Calculated properties

Formula, Space group, Theory, Spin splitting of the valence band [meV], Valence-band spin-splitting coefficient α [eV Å], Spin-splitting energy ΔE (CB) [meV], Coefficient α of the linear-in-k spin splitting in the conduction band [eV Å]
monoclinic Rb3Sc2InS6, C2/m, r2SCAN+SOC, 0.00, 0.00, 0.00, 0.00